NaIn3As2Te2 (P-4m2) by r2SCAN (remark: doubtful) -> hole mass (harmonic mean over directions) 0.272 m_e
LaIn<sub>4</sub>AgS<sub>8</sub> (R3m) by r2SCAN -> hole mass (harmonic mean over directions) 0.853 m_e, highest zone-centre vibration of the computed cell 339.6 cm⁻¹, energy of mixing from La5AgS8 and In5AgS8 in the F-43m structure 46.19 meV/atom
Y<sub>4</sub>Se<sub>3</sub>O<sub>4</sub> (Amm2) by r2SCAN -> hole mass (harmonic mean over directions) 0.212 m_e
Mg<sub>3</sub>ZrTi<sub>2</sub>N<sub>6</sub> (C2/m) by r2SCAN -> hole mass (harmonic mean over directions) 0.447 m_e, highest zone-centre vibration of the computed cell 698.0 cm⁻¹, energy of mixing from MgTiN2 and MgZrN2 in the R-3m structure 23.53 meV/atom
CdHgZnTe<sub>3</sub> (Imm2) by LDA -> hole mass (harmonic mean over directions) 0.073 m_e
NaBaAgSnTe<sub>4</sub> (I-4) by TASK -> hole mass (harmonic mean over directions) 1.506 m_e
ScGa3InN5 (Imm2) by r2SCAN -> hole mass (harmonic mean over directions) 0.525 m_e, highest zone-centre vibration of the computed cell 667.4 cm⁻¹
Sc<sub>2</sub>MoN<sub>4</sub> (Fddd) by r²SCAN+SOC -> hole mass (harmonic mean over directions) 0.913 m_e